First-principles data

PbCdSeTe(11-20) [R3m, rhombohedral], film thickness 6.5 Å; GGA-PBE; mean NN distance 2.780 Å; slab thickness between the outermost nuclei 5.304 Å; separation of the closest pair of atoms 2.645 Å
InS (indium monosulfide) [R3m, rhombohedral], 2D sheet, 2-layer stack; PBE+D3(BJ); conduction band minimum below the vacuum level 4.76 eV
FeCoNi [I4mm, tetragonal]; PET-OMat-S (machine-learned potential); stiffness matrix element C44 84.08 GPa; Poisson's ratio ν<sub>H</sub> in the Hill approximation 0.351; polycrystalline longitudinal sound velocity 5.348 km/s; polycrystalline shear wave velocity 2.566 km/s; Debye characteristic temperature from elastic data 384.8 K; vs experimental value: FeCoNi (Fm-3m): Poisson's ratio 0.35 (polycrystal)
L12 cerium trialuminide(111), film thickness 5.0 Å; GGA-PBEsol; vacuum work function 3.34 eV